Within DFT-r2SCAN, the (0001) surface of Ca21HgSn6Te28 in R-3 is found to have a surface energy of 0.30 J/m².